With HSE06, we obtain for a neutral Nb vacancy (next to 6 Mo, 6 Nb and 2 W) in Nb5W2Mo5 in C2/m (36-atom cell, from the pure elements) (remark: doubtful: it includes the strain energy of another functional's geometry) a defect formation enthalpy ΔH<sub>f</sub> of 4.59 eV.
Calculations on the neutral Ga<sub>Zr</sub> defect in tetragonal LaZr<sub>2</sub>Ga<sub>2</sub> in I4/mmm, tetragonal (25-atom cell, chemical potentials of the pure elements) with HSE06 (remark: doubtful: it includes the strain energy of another functional's geometry) yield a defect formation enthalpy ΔH<sub>f</sub> of -0.81 eV.
With PET-OMAD-S (machine-learned potential), we obtain for the neutral V<sub>As</sub> defect (site 1 of 3) in monoclinic InGa<sub>7</sub>P<sub>5</sub>As<sub>3</sub> in Cm, monoclinic (32-atom cell, chemical potentials of the pure elements) a defect formation enthalpy ΔH<sub>f</sub> of 2.94 eV.
Calculations on a neutral Ce vacancy in NaCeSe2 in R-3m (28-atom cell, from the pure elements) with PET-OMat-S+D3(BJ) (machine-learned potential) yield a defect formation enthalpy ΔH<sub>f</sub> of 3.96 eV.
Calculations on the neutral B<sub>i</sub> defect in tetragonal Pt<sub>6</sub>AuSn in P4/mmm, tetragonal (32-atom cell, chemical potentials of the pure elements) with r²SCAN yield a defect formation enthalpy ΔH<sub>f</sub> of -0.71 eV.
Calculations on a neutral W interstitial in W4STe7 in Pm (24-atom cell, from the pure elements) with HSE06 (remark: doubtful: it includes the strain energy of another functional's geometry) yield a defect formation enthalpy ΔH<sub>f</sub> of 3.88 eV.
With r²SCAN, we obtain for the neutral N<sub>C</sub> defect (next to 6 Hf) in monoclinic Hf<sub>3</sub>Zr<sub>2</sub>C<sub>2</sub>N<sub>3</sub> in Cm, monoclinic (30-atom cell, chemical potentials of the pure elements) a defect formation enthalpy ΔH<sub>f</sub> of -1.40 eV.
With GGA-PBEsol, we obtain for the neutral Sc<sub>Ga</sub> defect in tetragonal ScRu<sub>2</sub>Ga<sub>2</sub> in P4/mbm, tetragonal (30-atom cell, chemical potentials of the pure elements) (remark: doubtful: the cell's symmetry or starting geometry may have kept it from a lower structure) a defect formation enthalpy ΔH<sub>f</sub> of 0.63 eV.
With PET-OMat-S (machine-learned potential), we obtain for the neutral Ni<sub>i</sub> defect in trigonal Hf<sub>6</sub>NiSe<sub>2</sub> in P31m, trigonal (27-atom cell, chemical potentials of the pure elements) a defect formation enthalpy ΔH<sub>f</sub> of 1.05 eV.
Calculations on the neutral As<sub>Al</sub> defect (site 2 of 3) in monoclinic In<sub>3</sub>Ga<sub>2</sub>Al<sub>3</sub>As<sub>8</sub> in Cm, monoclinic (48-atom cell, chemical potentials of the pure elements) with MACE-MPA-0 (machine-learned potential) yield a defect formation enthalpy ΔH<sub>f</sub> of 1.85 eV.
Calculations on the neutral Sc<sub>Ta</sub> defect in tetragonal Ba<sub>2</sub>ScTaO<sub>6</sub> in P4/mmm, tetragonal (40-atom cell, chemical potentials of the pure elements) with MACE-MPA-0 (machine-learned potential) yield a defect formation enthalpy ΔH<sub>f</sub> of 2.32 eV.
Calculations on the neutral Ga<sub>Sn</sub> defect in tetragonal Au<sub>7</sub>GaSn<sub>2</sub>Sb<sub>2</sub> in I4/mmm, tetragonal (24-atom cell, chemical potentials of the pure elements) with r²SCAN yield a defect formation enthalpy ΔH<sub>f</sub> of -0.09 eV.